Simulation summary

r2SCAN ΔSCF on r2SCAN+rVV10 geometries gives a surface Zn atom (bonded to 4 O; 1.2 Å below the adsorbate-free surface's top heavy atom; one of 3 alike) beside reacted B2H6 (rearranged) on hydroxylated (0001) slab of wurtzite ZnO (bridging OH: 5.6 nm⁻²) (0.92 nm⁻² coverage) (remark: its lab check passed, but had no case like this; the slab has an unscreened polarization field; the slab's own field lowers the top's lines by roughly 0.2 eV against the substrate's; other products may be lower) a Zn 2p3/2 chemical shift referenced to the substrate's own Zn 2p3/2 line of 0.48 eV and an initial-state Zn 2p3/2 chemical shift referenced to the substrate signal of 0.28 eV.

r2SCAN gives S on P's site at the P core of the 30° Shockley partial in GaP (F-43m) (Burgers vector 1/6⟨112⟩, line along ⟨110⟩, glide plane (111), core structure: glide set, with its core atoms paired along the line, one defect per 15.4 Å of line) a shortest interatomic distance from S in the bulk crystal (charge state +1) of 2.45 angstrom and a Lowdin charge of S, bulk defect in charge state +1 of -0.10 e.